Simulation summary

Compound & Space group & Method & Remark & Result \\
\hline
Pd$_4$Pt$_2$Cu$_3$ & C2/m, No. 12 & r²SCAN & - & calculated bandgap energy 0.00 eV \\
VFeCoBe & F$\bar{4}$3m, No. 216 & r²SCAN & - & energy above the ground-state hull 41 meV atom⁻¹; cohesive energy per atom 4.65 eV/atom; ρ 7.23 g/cc \\
CsRbPdH$_2$ & R3m, No. 160 & r²SCAN+rVV10 & - & main component V$_{zz}$ of the EFG tensor at Cs 4.88 ×10²¹ V/m²; Cs quadrupolar asymmetry parameter η$_Q$ 0.00; Cs quadrupolar coupling constant C$_Q$ (absolute value) 0.405 MHz; highest-frequency Cs NQR line 0.087 MHz; main component V$_{zz}$ of the EFG tensor at Rb 1.68 ×10²¹ V/m²; Rb quadrupolar asymmetry parameter η$_Q$ 0.00 \\
AmO2(IO3)2 & P21/c & r²SCAN+rVV10 shifted to the HSE06 gap & - & threshold energy for direct absorption of 1 per micrometer 3.06 eV; calculated absorption threshold measured from the band-gap energy 0.10 eV; threshold energy for direct absorption of 10 per micrometer 3.54 eV; absorption coefficient at 589 nm from direct transitions 0.00 per μm; limiting efficiency of a 0.5-micrometre-thick solar cell based on the direct absorption spectrum 4.0 % \\
TbOsB$_4$ & Pbam, No. 55 & r²SCAN & - & 11 component of the elastic stiffness tensor in Voigt notation 523 GPa; 12 component of the elastic stiffness tensor in Voigt notation 108 GPa; 13 component of the elastic stiffness tensor in Voigt notation 119 GPa; 22 component of the elastic stiffness tensor in Voigt notation 521 GPa; 23 component of the elastic stiffness tensor in Voigt notation 121 GPa; 33 component of the elastic stiffness tensor in Voigt notation 474 GPa \\
PdAuSe$_4$ & P2/m, No. 10 & r²SCAN & - & 46 component of the elastic stiffness tensor in Voigt notation -8.7 GPa \\
Cs2InV2F7 & I4/mmm & r²SCAN+U shifted to the HSE06 gap & - & static index of refraction (electronic only) 1.69; ion-clamped dielectric constant 2.86; index of refraction n for 589 nm light 1.72; birefringence in the long-wavelength limit 0.006; birefringence (λ = 589 nm) 0.010; Abbe number V$_d$ 28 \\
Zr$_5$Ge$_3$Si & P6$_3$/mcm, No. 193 & r²SCAN & - & 11 component of the elastic stiffness tensor in Voigt notation 260 GPa; 12 component of the elastic stiffness tensor in Voigt notation 76.2 GPa; 13 component of the elastic stiffness tensor in Voigt notation 69.1 GPa; 33 component of the elastic stiffness tensor in Voigt notation 229 GPa; 44 component of the elastic stiffness tensor in Voigt notation 85.8 GPa \\
Na2MoO2F4 & P21/c & r²SCAN & - & energy above the ground-state hull 0.0 meV atom⁻¹; cohesive energy per atom 4.63 eV/atom; ρ 3.27 g/cc \\
InPaV$_2$O$_8$ & I$\bar{4}$, No. 82 & r²SCAN & - & magnetic moment per atom 0.17 μB per atom \\
KMgNpCl$_6$ & P$\bar{3}$1c, No. 163 & r²SCAN+rVV10 & - & saturation magnetisation μ_0M_s 0.18 T \\
Au4In2AlSn3 & P3m1 & r²SCAN & metallic, and in good metals electrons carry most of the heat & bulk modulus divided by modulus of rigidity 4.14; speed of longitudinal sound waves 3.22 km s⁻¹; shear sound velocity 1.38 km s⁻¹; Debye sound velocity v$_D$ 1.55 km s⁻¹; Debye temperature 163 K; κ$_{min}$ 0.41 W/m-K \\
Cl6KNa2Ru & R3, No. 146 & r²SCAN+rVV10 & - & E$_f$ -1.60 eV/atom \\
Sr$_2$Ag$_{12}$In$_5$ & R$\bar{3}$m, No. 166 & r²SCAN & - & reflectivity for light of wavelength 450 nm 62 %; reflectivity for light of wavelength 550 nm 75 %; reflectivity for light of wavelength 633 nm 80 %; reflectivity for light of wavelength 650 nm 80 % \\
BaAgGa & C2/m & r²SCAN & - & main component V$_{zz}$ of the EFG tensor at Ga -3.28 ×10²¹ V/m²; Ga quadrupolar asymmetry parameter η$_Q$ 0.52; Ga quadrupolar coupling constant C$_Q$ (absolute value) 13.5 MHz; highest-frequency Ga NQR line 7.07 MHz \\
La$_3$Rh$_4$Ge$_4$ & Immm, No. 71 & r²SCAN & - & partial DOS of La 5d states at E$_F$ per eV and La atom 0.49; partial DOS of La 4f states at E$_F$ per eV and La atom 0.080; partial DOS of Rh 4d states at E$_F$ per eV and Rh atom 0.40; partial DOS of Ge 4s states at E$_F$ per eV and Ge atom 0.027; partial DOS of Ge 4p states at E$_F$ per eV and Ge atom 0.39 \\